First-principles data

According to r²SCAN+rVV10, the reaction RuCpEt(CO)2 → Ru(C5H5)(CO)2* + Et* (RuCpEt(CO)2 = dicarbonyl(cyclopentadienyl)(ethyl)ruthenium) on clean TiSi₂(001) with the C54 structure (A = 1.57 nm² per cell) (remark: the slab has a lower form) has a dTS(Ru–C) of the bond cleaved in the reaction of 2.93 Å and a lower bound on the imaginary frequency of the transition state of 93 1/cm.
At the r²SCAN+rVV10 level, the reaction RuCp2 → Ru(C5H5)* + C5H5* (RuCp2 = bis(cyclopentadienyl)ruthenium) on bare Mo(110) (1.12 nm² cell) (remark: crowded by its periodic images) shows a smallest of the 5 scissile ruthenium–carbon bond distances at the transition state of 2.60 Å, a longest of the 5 scissile Ru–C bond lengths in the TS geometry of 4.99 Å and a lower bound on the imaginary frequency of the transition state of 53 1/cm.
According to r²SCAN+rVV10, the reaction Ru(dmbd)(CO)3 → Ru(dmbd)(CO)2* + CO* (dissociative adsorption; dmbd = 2,3-dimethylbutadiene) on Pt(111), with a quarter layer of O in fcc hollows (2×2) (1.07 nm² cell) has a TS bond length of the Ru–C bond that is cleaved of 2.68 Å and a lower bound on the TS imaginary frequency of 43 1/cm.